Simulation summary

α-quartz SiO2 in P3221, B on Si's site next to Zr on Si's site, in its lowest form at each charge by DFT-HSE06 (remark: not checked against measurements) => lowest principal value of the elastic dipole tensor for q = -1, E$_F$ = E$_{VBM}$ (positive = expansive) -3.4 eV, middle of the three eigenvalues of the elastic dipole P, charge state q = -1, Fermi level pinned at the VBM, P > 0 for expansion 0.7 eV, highest principal component of the elastic dipole tensor, P$_{max}$ (charge state -1, Fermi level at the valence band maximum, positive for expansion of the host) 7.9 eV